Calculated properties

At the DFT-PBEsol level, K3NbO8 (I-42m) shows a theoretical direct gap E_g,dir of 2.925 eV.